According to r²SCAN, A15 Ta3Sb has an elastic shear modulus of 91.8 GPa and a Young modulus of 239 GPa.